amorphous InGaZnO4 of low density (4.75 g/cm³), O atom (of a hydroxyl; neighbours In at 2.06 Å (which has 4 O), In at 2.30 Å (5 O); H at 0.968 Å; 0.97 Å from the defect) at interstitial H (charge +1; as a hydroxyl; nearest metals In at 2.6 Å, In at 2.6 Å, Zn at 3.7 Å, Zn at 3.7 Å and Zn at 3.8 Å) by r²SCAN with half a core hole (remark: such values missed their lab check; a learned potential made the glass) → shift of the onset of the O K-edge absorption (relative to the same atom without the defect) 2.01 eV, shift of the centroid of the O K-edge absorption (relative to the same atom without the defect) 1.53 eV